PBEsol+D3(BJ) run on Zn4Te2SeS in P-42m finished: formation enthalpy = -0.35 eV atom⁻¹